Computed values

Ca4Au9Al13 in P-6m2 by r2SCAN meta-GGA => density of states at the Fermi level 0.34 per eV per atom
Ba4ScRu3O12 in R-3m by r2SCAN meta-GGA => O 2p electron count per atom (filled states) 5.0, band center ε_2p − E_VBM of occupied O states -3.68 eV
Co3 Cu4 O12 Y1 in Im-3 by r²SCAN+U => calculated E_g 0.55 eV
Ir1 Mg2 Zr1 in F-43m by r2SCAN meta-GGA => Mg–Ir nearest-neighbor distance 2.85 Å, Mg–Zr nearest-neighbor distance 2.85 Å